Calculated properties

We ran binary-encounter-Bethe (BEB) theory on Hartree-Fock orbitals with an ωB97M-V threshold on gaseous InCl2(OCH2CF3) (name: dichloro(2,2,2-trifluoroethoxo)indium) (remark: not checked against measurements) and found that its total electron-impact ionization cross section at 12 eV is 0.102 Å² and its total electron-impact ionization cross section at 15 eV is 1.22 Å².
When gaseous GaF2Br (name: bromodifluorogallium) is calculated with binary-encounter-Bethe (BEB) theory on G0W0 levels//ωB97X-D3(BJ) (remark: not checked against measurements), the total electron-impact ionization cross section at 12 eV is 0.00293 Å², the total electron-impact ionization cross section at 15 eV is 0.683 Å², the total electron-impact ionization cross section at 20 eV is 2.46 Å², the total electron-impact ionization cross section at 30 eV is 5.06 Å², the total electron-impact ionization cross section at 50 eV is 7.52 Å² and the total electron-impact ionization cross section at 70 eV is 8.34 Å².
When gaseous CH3CCl3 (name: 1,1,1-trichloroethane) is calculated with binary-encounter-Bethe (BEB) theory on G0W0 levels//ωB97X-D3(BJ) (remark: not checked against measurements), the total electron-impact ionization cross section at 12 eV is 0.135 Å², the total electron-impact ionization cross section at 15 eV is 1.80 Å², the total electron-impact ionization cross section at 20 eV is 5.27 Å², the total electron-impact ionization cross section at 30 eV is 10.2 Å², the total electron-impact ionization cross section at 50 eV is 14.3 Å² and the total electron-impact ionization cross section at 70 eV is 15.0 Å².
When gaseous Si(iPr)Cl3 (name: trichloro(isopropyl)silane) is calculated with binary-encounter-Bethe (BEB) theory on G0W0 levels//ωB97X-D3(BJ) (remark: not checked against measurements), the total electron-impact ionization cross section at 12 eV is 0.129 Å², the total electron-impact ionization cross section at 15 eV is 2.32 Å², the total electron-impact ionization cross section at 20 eV is 7.51 Å², the total electron-impact ionization cross section at 30 eV is 14.8 Å², the total electron-impact ionization cross section at 50 eV is 20.5 Å² and the total electron-impact ionization cross section at 70 eV is 21.5 Å².
We ran binary-encounter-Bethe (BEB) theory on G0W0 levels//ωB97X-D3(BJ) on gaseous PtO(OH) (name: hydroxooxoplatinum) (remark: not checked against measurements) and found that its total electron-impact ionization cross section at 12 eV is 0.259 Å², its total electron-impact ionization cross section at 15 eV is 1.23 Å², its total electron-impact ionization cross section at 20 eV is 3.23 Å², its total electron-impact ionization cross section at 30 eV is 6.05 Å², its total electron-impact ionization cross section at 50 eV is 8.56 Å² and its total electron-impact ionization cross section at 70 eV is 9.30 Å².
When gaseous GeHF2 (name: difluorogermyl radical) is calculated with binary-encounter-Bethe (BEB) theory on G0W0 levels//ωB97X-D3(BJ) (remark: not checked against measurements), the total electron-impact ionization cross section at 12 eV is 0.102 Å², the total electron-impact ionization cross section at 15 eV is 0.322 Å², the total electron-impact ionization cross section at 20 eV is 1.35 Å², the total electron-impact ionization cross section at 30 eV is 3.18 Å², the total electron-impact ionization cross section at 50 eV is 4.91 Å² and the total electron-impact ionization cross section at 70 eV is 5.52 Å².
We ran binary-encounter-Bethe (BEB) theory on Hartree-Fock orbitals with an ωB97M-V threshold on gaseous ZrOF2 (name: difluorooxozirconium) (remark: not checked against measurements) and found that its total electron-impact ionization cross section at 12 eV is 0.0437 Å², its total electron-impact ionization cross section at 15 eV is 0.450 Å² and its total electron-impact ionization cross section at 20 eV is 1.56 Å².
We ran binary-encounter-Bethe (BEB) theory on G0W0 levels//ωB97X-D3(BJ) on gaseous SiFBrI2 (name: bromofluorodiiodosilane) (remark: not checked against measurements) and found that its total electron-impact ionization cross section at 12 eV is 1.21 Å², its total electron-impact ionization cross section at 15 eV is 4.27 Å², its total electron-impact ionization cross section at 20 eV is 8.73 Å², its total electron-impact ionization cross section at 30 eV is 14.3 Å², its total electron-impact ionization cross section at 50 eV is 17.8 Å² and its total electron-impact ionization cross section at 70 eV is 18.0 Å².
We ran binary-encounter-Bethe (BEB) theory on G0W0 levels//ωB97X-D3(BJ) on gaseous BH3(OH2) (name: aquatrihydridoboron) (remark: not checked against measurements) and found that its total electron-impact ionization cross section at 12 eV is 0.119 Å², its total electron-impact ionization cross section at 15 eV is 0.852 Å², its total electron-impact ionization cross section at 20 eV is 2.15 Å², its total electron-impact ionization cross section at 30 eV is 4.08 Å², its total electron-impact ionization cross section at 50 eV is 5.58 Å² and its total electron-impact ionization cross section at 70 eV is 5.89 Å².
When gaseous SiF2 (name: silicon difluoride) is calculated with binary-encounter-Bethe (BEB) theory on G0W0 levels//ωB97X-D3(BJ) (remark: not checked against measurements), the total electron-impact ionization cross section at 12 eV is 0.0859 Å², the total electron-impact ionization cross section at 15 eV is 0.400 Å², the total electron-impact ionization cross section at 20 eV is 1.22 Å², the total electron-impact ionization cross section at 30 eV is 2.82 Å², the total electron-impact ionization cross section at 50 eV is 4.35 Å² and the total electron-impact ionization cross section at 70 eV is 4.89 Å².
We ran binary-encounter-Bethe (BEB) theory on G0W0 levels//ωB97X-D3(BJ) on gaseous Y(vinyl)Cl2 (name: dichloro(vinyl)yttrium) (remark: not checked against measurements) and found that its total electron-impact ionization cross section at 12 eV is 0.559 Å², its total electron-impact ionization cross section at 15 eV is 3.19 Å², its total electron-impact ionization cross section at 20 eV is 7.15 Å², its total electron-impact ionization cross section at 30 eV is 12.2 Å², its total electron-impact ionization cross section at 50 eV is 16.0 Å² and its total electron-impact ionization cross section at 70 eV is 16.6 Å².
When gaseous WF3Cl3 (name: trichlorotrifluorotungsten) is calculated with binary-encounter-Bethe (BEB) theory on G0W0 levels//ωB97X-D3(BJ) (remark: not checked against measurements), the total electron-impact ionization cross section at 12 eV is 0.0132 Å², the total electron-impact ionization cross section at 15 eV is 1.28 Å², the total electron-impact ionization cross section at 20 eV is 4.76 Å², the total electron-impact ionization cross section at 30 eV is 10.3 Å², the total electron-impact ionization cross section at 50 eV is 15.3 Å² and the total electron-impact ionization cross section at 70 eV is 16.8 Å².
When gaseous MnOF (name: fluorooxomanganese) is calculated with binary-encounter-Bethe (BEB) theory on G0W0 levels//ωB97X-D3(BJ) (remark: not checked against measurements; spin-contaminated), the total electron-impact ionization cross section at 12 eV is 0.0541 Å², the total electron-impact ionization cross section at 15 eV is 0.486 Å², the total electron-impact ionization cross section at 20 eV is 1.73 Å², the total electron-impact ionization cross section at 30 eV is 3.53 Å², the total electron-impact ionization cross section at 50 eV is 5.34 Å² and the total electron-impact ionization cross section at 70 eV is 6.06 Å².
We ran binary-encounter-Bethe (BEB) theory on G0W0 levels//ωB97X-D3(BJ) on gaseous ZrHCl3 (name: trichlorohydridozirconium) (remark: not checked against measurements) and found that its total electron-impact ionization cross section at 12 eV is 0.0474 Å², its total electron-impact ionization cross section at 15 eV is 1.95 Å², its total electron-impact ionization cross section at 20 eV is 5.80 Å², its total electron-impact ionization cross section at 30 eV is 10.5 Å², its total electron-impact ionization cross section at 50 eV is 14.1 Å² and its total electron-impact ionization cross section at 70 eV is 14.7 Å².
We ran binary-encounter-Bethe (BEB) theory on G0W0 levels//ωB97X-D3(BJ) on gaseous ZnMeF (name: fluoro(methyl)zinc) (remark: not checked against measurements) and found that its total electron-impact ionization cross section at 12 eV is 0.0567 Å², its total electron-impact ionization cross section at 15 eV is 0.550 Å², its total electron-impact ionization cross section at 20 eV is 1.98 Å², its total electron-impact ionization cross section at 30 eV is 4.24 Å², its total electron-impact ionization cross section at 50 eV is 6.36 Å² and its total electron-impact ionization cross section at 70 eV is 7.08 Å².
We ran binary-encounter-Bethe (BEB) theory on G0W0 levels//ωB97X-D3(BJ) on gaseous AlBr2I (name: dibromoiodoaluminium) (remark: not checked against measurements) and found that its total electron-impact ionization cross section at 12 eV is 0.839 Å², its total electron-impact ionization cross section at 15 eV is 3.89 Å², its total electron-impact ionization cross section at 20 eV is 8.34 Å², its total electron-impact ionization cross section at 30 eV is 13.4 Å², its total electron-impact ionization cross section at 50 eV is 16.3 Å² and its total electron-impact ionization cross section at 70 eV is 16.2 Å².
When gaseous i-C4H10 (name: isobutane) is calculated with binary-encounter-Bethe (BEB) theory on G0W0 levels//ωB97X-D3(BJ) (remark: not checked against measurements), the total electron-impact ionization cross section at 12 eV is 0.0289 Å², the total electron-impact ionization cross section at 15 eV is 1.11 Å², the total electron-impact ionization cross section at 20 eV is 3.93 Å², the total electron-impact ionization cross section at 30 eV is 8.10 Å², the total electron-impact ionization cross section at 50 eV is 11.4 Å² and the total electron-impact ionization cross section at 70 eV is 12.1 Å².
When gaseous P(CF3)3 (name: tris(trifluoromethyl)phosphine) is calculated with binary-encounter-Bethe (BEB) theory on G0W0 levels//ωB97X-D3(BJ) (remark: not checked against measurements), the total electron-impact ionization cross section at 12 eV is 0.0152 Å², the total electron-impact ionization cross section at 15 eV is 0.379 Å², the total electron-impact ionization cross section at 20 eV is 2.18 Å², the total electron-impact ionization cross section at 30 eV is 7.31 Å², the total electron-impact ionization cross section at 50 eV is 13.3 Å² and the total electron-impact ionization cross section at 70 eV is 15.9 Å².
We ran binary-encounter-Bethe (BEB) theory on G0W0 levels//ωB97X-D3(BJ) on gaseous Si(O)H(OH) (name: hydrido(hydroxo)oxosilicon) (remark: not checked against measurements) and found that its total electron-impact ionization cross section at 12 eV is 0.0831 Å², its total electron-impact ionization cross section at 15 eV is 0.651 Å², its total electron-impact ionization cross section at 20 eV is 2.04 Å², its total electron-impact ionization cross section at 30 eV is 4.17 Å², its total electron-impact ionization cross section at 50 eV is 6.12 Å² and its total electron-impact ionization cross section at 70 eV is 6.70 Å².
We ran binary-encounter-Bethe (BEB) theory on G0W0 levels//ωB97X-D3(BJ) on gaseous ZnMe(NCO) (name: (isocyanato)(methyl)zinc) (remark: not checked against measurements) and found that its total electron-impact ionization cross section at 12 eV is 0.271 Å², its total electron-impact ionization cross section at 15 eV is 1.10 Å², its total electron-impact ionization cross section at 20 eV is 3.19 Å², its total electron-impact ionization cross section at 30 eV is 6.42 Å², its total electron-impact ionization cross section at 50 eV is 9.45 Å² and its total electron-impact ionization cross section at 70 eV is 10.4 Å².
When gaseous CoHCl2 (name: dichlorohydridocobalt) is calculated with binary-encounter-Bethe (BEB) theory on G0W0 levels//ωB97X-D3(BJ) (remark: not checked against measurements), the total electron-impact ionization cross section at 12 eV is 0.0953 Å², the total electron-impact ionization cross section at 15 eV is 1.31 Å², the total electron-impact ionization cross section at 20 eV is 3.59 Å², the total electron-impact ionization cross section at 30 eV is 6.65 Å², the total electron-impact ionization cross section at 50 eV is 9.32 Å² and the total electron-impact ionization cross section at 70 eV is 10.0 Å².
When gaseous AlCl3(CO) (name: carbonyltrichloroaluminium) is calculated with binary-encounter-Bethe (BEB) theory on G0W0 levels//ωB97X-D3(BJ) (remark: not checked against measurements), the total electron-impact ionization cross section at 12 eV is 0.0328 Å², the total electron-impact ionization cross section at 15 eV is 1.84 Å², the total electron-impact ionization cross section at 20 eV is 5.43 Å², the total electron-impact ionization cross section at 30 eV is 10.5 Å², the total electron-impact ionization cross section at 50 eV is 14.5 Å² and the total electron-impact ionization cross section at 70 eV is 15.2 Å².